First-principles data

Within DD-PBE0 on HSE06 geometries, a defect pair of Li in an interstitial position and a Ca atom occupying a Ga lattice site (Li_i–Ca_Ga) in α-gallium nitride (charge +1, spin 1/2, about Cs symmetry, nucleus: Ga with 4 N at 1.93 to 1.95 Å, 3.27 Å from the atom with the most spin) is found to have a quadrupole coupling eQVzz/h of ⁶⁹Ga of -4.30 MHz and a net spin on the atom (in its Voronoi cell) of -0.002 electrons.